formula	symmetry	theory	result
Ca4TeO3	Pm-3m	r²SCAN	crystallographic density D$_{x}$ 3.528 g/cm3; mean nearest-neighbour distance 2.704 Å; cell length a 5.407 Å; avg. distance from O to its 6 NNs 2.704 Å; avg. distance from Te to its 6 NNs 2.704 Å
GeTe	I4/m	r2SCAN+rVV10	lowest optical-branch frequency at the BZ center (negative for an imaginary mode) 29.66 1/cm